Simulation summary

Hf$_6$NbIn$_5$ (Cmmm, No. 65) by DFT (r2SCAN) -> ħω_p 2.62 eV, v$_F$,rms 3.21 ×10⁵ m/s, product of electrical resistivity ρ and carrier mean free path λ 24.5 ×10⁻¹⁶ Ω m², minimum plasma frequency 2.55 eV, largest principal plasma frequency 2.66 eV, ρ$_{0λ}$ along the best axis 24.2 ×10⁻¹⁶ Ω m²
RuIrZnSn (F$\bar{4}$3m, No. 216) by DFT (r2SCAN) -> ħω_p 6.14 eV, v$_F$,rms 9.20 ×10⁵ m/s, product of electrical resistivity ρ and carrier mean free path λ 12.1 ×10⁻¹⁶ Ω m²
Sr$_2$YScSe$_4$ (P2/m, No. 10) by r2SCAN+rVV10 -> ħω_p 3.80 eV, v$_F$,rms 5.63 ×10⁵ m/s, product of electrical resistivity ρ and carrier mean free path λ 20.2 ×10⁻¹⁶ Ω m², minimum plasma frequency 3.22 eV, largest principal plasma frequency 4.12 eV, ρ$_{0λ}$ along the best axis 17.5 ×10⁻¹⁶ Ω m²
Sc$_3$As$_2$ (Pnma, No. 62) by DFT (r2SCAN) -> ħω_p 1.79 eV, v$_F$,rms 2.07 ×10⁵ m/s, product of electrical resistivity ρ and carrier mean free path λ 33.5 ×10⁻¹⁶ Ω m², minimum plasma frequency 1.09 eV, largest principal plasma frequency 2.56 eV, ρ$_{0λ}$ along the best axis 17.1 ×10⁻¹⁶ Ω m²
MoMn$_8$Ru$_3$ (P3m1, No. 156) by DFT (r2SCAN) -> ħω_p 1.57 eV, v$_F$,rms 1.24 ×10⁵ m/s, product of electrical resistivity ρ and carrier mean free path λ 28.0 ×10⁻¹⁶ Ω m², minimum plasma frequency 1.07 eV, largest principal plasma frequency 1.77 eV, ρ$_{0λ}$ along the best axis 22.6 ×10⁻¹⁶ Ω m²
Pd$_6$PtBi$_2$ (C2/m, No. 12) by DFT (r2SCAN) -> ħω_p 3.80 eV, v$_F$,rms 4.07 ×10⁵ m/s, product of electrical resistivity ρ and carrier mean free path λ 15.7 ×10⁻¹⁶ Ω m², minimum plasma frequency 3.32 eV, largest principal plasma frequency 4.15 eV, ρ$_{0λ}$ along the best axis 13.9 ×10⁻¹⁶ Ω m²
Ba$_2$Au$_3$Ga$_5$ (Ibam, No. 72) by DFT (r2SCAN) -> ħω_p 3.61 eV, v$_F$,rms 5.05 ×10⁵ m/s, product of electrical resistivity ρ and carrier mean free path λ 20.7 ×10⁻¹⁶ Ω m², minimum plasma frequency 3.08 eV, largest principal plasma frequency 4.00 eV, ρ$_{0λ}$ along the best axis 16.1 ×10⁻¹⁶ Ω m²
Cr4ZnGaC2 (P-6m2) by DFT (r2SCAN) -> ħω_p 2.38 eV, v$_F$,rms 3.00 ×10⁵ m/s, product of electrical resistivity ρ and carrier mean free path λ 29.4 ×10⁻¹⁶ Ω m², minimum plasma frequency 0.99 eV, largest principal plasma frequency 2.83 eV, ρ$_{0λ}$ along the best axis 21.3 ×10⁻¹⁶ Ω m²
ZrNbTe3 (C2/m) by r2SCAN+rVV10 -> ħω_p 1.86 eV, v$_F$,rms 3.55 ×10⁵ m/s, product of electrical resistivity ρ and carrier mean free path λ 53.3 ×10⁻¹⁶ Ω m², minimum plasma frequency 0.92 eV, largest principal plasma frequency 2.79 eV, ρ$_{0λ}$ along the best axis 24.6 ×10⁻¹⁶ Ω m²
SrPd$_2$Pt$_3$ (P6/mmm, No. 191) by DFT (r2SCAN) -> ħω_p 4.77 eV, v$_F$,rms 5.42 ×10⁵ m/s, product of electrical resistivity ρ and carrier mean free path λ 12.5 ×10⁻¹⁶ Ω m², minimum plasma frequency 4.56 eV, largest principal plasma frequency 5.17 eV, ρ$_{0λ}$ along the best axis 9.48 ×10⁻¹⁶ Ω m²
CaAg$_3$Zn$_2$ (P6$_3$/mmc, No. 194) by DFT (r2SCAN) -> ħω_p 6.42 eV, v$_F$,rms 9.39 ×10⁵ m/s, product of electrical resistivity ρ and carrier mean free path λ 11.8 ×10⁻¹⁶ Ω m², minimum plasma frequency 5.71 eV, largest principal plasma frequency 6.75 eV, ρ$_{0λ}$ along the best axis 10.8 ×10⁻¹⁶ Ω m²
Rb$_3$Np$_2$ZrS$_6$ (C2/m, No. 12) by r2SCAN+rVV10 -> ħω_p 1.19 eV, v$_F$,rms 2.08 ×10⁵ m/s, product of electrical resistivity ρ and carrier mean free path λ 81.1 ×10⁻¹⁶ Ω m², minimum plasma frequency 0.19 eV, largest principal plasma frequency 1.70 eV, ρ$_{0λ}$ along the best axis 43.3 ×10⁻¹⁶ Ω m²
CaLa6Mg5 (Cmmm) by DFT (r2SCAN) -> ħω_p 2.18 eV, v$_F$,rms 2.37 ×10⁵ m/s, product of electrical resistivity ρ and carrier mean free path λ 26.1 ×10⁻¹⁶ Ω m², minimum plasma frequency 1.81 eV, largest principal plasma frequency 2.43 eV, ρ$_{0λ}$ along the best axis 22.6 ×10⁻¹⁶ Ω m²
Y$_3$RuAg (C2/m, No. 12) by DFT (r2SCAN) -> ħω_p 2.43 eV, v$_F$,rms 3.04 ×10⁵ m/s, product of electrical resistivity ρ and carrier mean free path λ 27.5 ×10⁻¹⁶ Ω m², minimum plasma frequency 2.25 eV, largest principal plasma frequency 2.67 eV, ρ$_{0λ}$ along the best axis 23.0 ×10⁻¹⁶ Ω m²
Nb6Al7 (R-3m) by DFT (r2SCAN) -> ħω_p 3.44 eV, v$_F$,rms 3.28 ×10⁵ m/s, product of electrical resistivity ρ and carrier mean free path λ 14.8 ×10⁻¹⁶ Ω m², minimum plasma frequency 3.26 eV, largest principal plasma frequency 3.53 eV, ρ$_{0λ}$ along the best axis 14.2 ×10⁻¹⁶ Ω m²
Y$_2$Au$_2$Al (P4/mbm, No. 127) by DFT (r2SCAN) -> ħω_p 4.36 eV, v$_F$,rms 5.07 ×10⁵ m/s, product of electrical resistivity ρ and carrier mean free path λ 14.2 ×10⁻¹⁶ Ω m², minimum plasma frequency 3.67 eV, largest principal plasma frequency 5.48 eV, ρ$_{0λ}$ along the best axis 8.56 ×10⁻¹⁶ Ω m²
Ni7SbAs2 (I4/mmm) by DFT (r2SCAN) -> ħω_p 4.29 eV, v$_F$,rms 3.78 ×10⁵ m/s, product of electrical resistivity ρ and carrier mean free path λ 10.7 ×10⁻¹⁶ Ω m², minimum plasma frequency 2.67 eV, largest principal plasma frequency 4.90 eV, ρ$_{0λ}$ along the best axis 8.09 ×10⁻¹⁶ Ω m²
Ca$_2$MgAl$_3$ (R$\bar{3}$m, No. 166) by DFT (r2SCAN) -> ħω_p 5.84 eV, v$_F$,rms 7.83 ×10⁵ m/s, product of electrical resistivity ρ and carrier mean free path λ 11.7 ×10⁻¹⁶ Ω m², minimum plasma frequency 4.81 eV, largest principal plasma frequency 6.29 eV, ρ$_{0λ}$ along the best axis 10.5 ×10⁻¹⁶ Ω m²
MgZr$_2$Cu$_2$ (P4/mbm, No. 127) by DFT (r2SCAN) -> ħω_p 2.76 eV, v$_F$,rms 2.57 ×10⁵ m/s, product of electrical resistivity ρ and carrier mean free path λ 18.4 ×10⁻¹⁶ Ω m², minimum plasma frequency 2.38 eV, largest principal plasma frequency 3.40 eV, ρ$_{0λ}$ along the best axis 13.2 ×10⁻¹⁶ Ω m²
orthorhombic PrPd2Al (Pnma) by DFT (r2SCAN) -> ħω_p 2.86 eV, v$_F$,rms 3.60 ×10⁵ m/s, product of electrical resistivity ρ and carrier mean free path λ 23.2 ×10⁻¹⁶ Ω m², minimum plasma frequency 2.71 eV, largest principal plasma frequency 3.10 eV, ρ$_{0λ}$ along the best axis 20.1 ×10⁻¹⁶ Ω m²
ordered Hf$_{0.5}$Ti$_{0.5}$Mn (Fm$\bar{3}$m, No. 225) by DFT (r2SCAN) -> ħω_p 5.69 eV, v$_F$,rms 3.87 ×10⁵ m/s, product of electrical resistivity ρ and carrier mean free path λ 7.08 ×10⁻¹⁶ Ω m², degree of spin polarization of the current 31 %
BaAuGe$_3$ (I4mm, No. 107) by DFT (r2SCAN) -> ħω_p 4.90 eV, v$_F$,rms 9.45 ×10⁵ m/s, product of electrical resistivity ρ and carrier mean free path λ 20.5 ×10⁻¹⁶ Ω m², minimum plasma frequency 2.44 eV, largest principal plasma frequency 5.75 eV, ρ$_{0λ}$ along the best axis 15.2 ×10⁻¹⁶ Ω m²
Lu$_2$Zn$_{17}$ (P6$_3$/mmc, No. 194) by DFT (r2SCAN) -> ħω_p 4.14 eV, v$_F$,rms 6.49 ×10⁵ m/s, product of electrical resistivity ρ and carrier mean free path λ 20.1 ×10⁻¹⁶ Ω m², minimum plasma frequency 4.08 eV, largest principal plasma frequency 4.25 eV, ρ$_{0λ}$ along the best axis 19.4 ×10⁻¹⁶ Ω m²
RhPdGa$_2$ (C2/m, No. 12) by DFT (r2SCAN) -> ħω_p 4.63 eV, v$_F$,rms 6.02 ×10⁵ m/s, product of electrical resistivity ρ and carrier mean free path λ 15.0 ×10⁻¹⁶ Ω m², minimum plasma frequency 3.80 eV, largest principal plasma frequency 5.41 eV, ρ$_{0λ}$ along the best axis 10.5 ×10⁻¹⁶ Ω m²